First-principles data

- (11-20)-oriented trigonal ordered CdS0.5Se0.5 surface (P3m1, #156), slab thickness = 4.3 Å: PBE+D3(BJ) electron affinity 3.8 eV
- (010)-oriented monoclinic GaAlIn3N2As3 surface (Cm, #8), slab thickness = 3.9 Å: PBE electron affinity 3.6 eV
- CaF2, (010) film, about 7 Å thick, with Cl for the outermost F: PBEsol+D3(BJ) electron affinity 2.0 eV
- (110)-oriented tetragonal ordered Sc0.5Al0.5N surface (P4/mmm, #123), slab thickness = 8.6 Å: HSE06 electron affinity 1.7 eV
- trigonal GeSSe (P3m1, #156), nanosheet, 4L: HSE06 (remark: doubtful: the step to a band edge, which was taken from another method's bands, may not hold here) electron affinity 6.2 eV
- (010)-oriented orthorhombic Na2SeO4 surface (Fddd, #70), slab thickness = 7.8 Å: PBE electron affinity 3.7 eV
- CdMgTe2 (P3m1), (11-20) surface, 4.6 Å film: r2SCAN electron affinity 3.1 eV
- HfZrO4 (Pc), (010) surface, 15.1 Å film: PBE+rVV10L electron affinity 3.6 eV
- (010)-oriented monoclinic Al3Ga2NP4 surface (Cm, #8), slab thickness = 3.7 Å: PBEsol electron affinity 3.6 eV
- (001)-oriented β-Ag2Te surface, slab thickness = 11.4 Å: HSE06 electron affinity 4.0 eV
- (11-20)-oriented rhombohedral ordered Mg0.2Zn0.8Te surface (R3m, #160), slab thickness = 6.5 Å: PBEsol electron affinity 3.7 eV
- (11-20)-oriented trigonal AlGaNAs surface (P3m1, #156), slab thickness = 5.4 Å: PBEsol electron affinity 4.6 eV
- (11-20)-oriented trigonal InLiTe2 surface (P3m1, #156), slab thickness = 6.9 Å: PBE electron affinity 4.2 eV
- (001)-oriented bronze-phase TiO2 surface, slab thickness = 18.8 Å: PBE electron affinity 4.4 eV; vs lab value: TiO2 (phase not stated): electron affinity 3.9 eV
- (101)-oriented tetragonal SnSi2 surface (I41/amd, #141), 12.0 Å thick hydrogen-passivated film: PBE0 electron affinity 3.2 eV
- (010)-oriented monoclinic ZrO2 surface (P21/c, #14), slab thickness = 5.2 Å: LDA electron affinity 1.8 eV; vs lab value: ZrO2 (phase not stated): electron affinity 2.07 eV